First-principles data

Compound, Symmetry, System, Theory, RPBE ΔE_ads(*H) [eV]
Pt2Ga2Al, P-3m1, (01-11) surface, RPBE, 0.18